Computed values

YSc2InN4 (space group Pmmm) (+2% biaxial strain in the (100) plane) was studied in MACE-MPA-0 (machine-learned potential), where its energy relative to the unstrained structure equals 11.85 meV atom⁻¹ and its avg. in-plane stress (+ = tension) equals 7.210 GPa. InGaAl2P4 (space group Cm, No. 8) ((001)-plane biaxial strain: -3%) was studied in PBEsol, where its cell volume per atom equals 21 Å^3/atom. Cu2GaAlO4 (space group P-3m1, No. 164) was studied in RPBE, where its cell volume per atom equals 11 Å^3/atom. Within PBE+U, La3MnPbO8 (space group Cmcm, No. 63) is found to have a maximum spin magnetic moment on a single atom of 1.960 μ_B.